First-principles data

DFT-r2SCAN predicts that the Mn-Fe compound Mn3Fe in Immm, no. 71 has a volume of 12.6 Å³ per atom.

DFT-r2SCAN predicts that AuIn2GaO5 (gold indium gallium oxide) in C2/m, no. 12 has a volume of 13.6 Å³ per atom.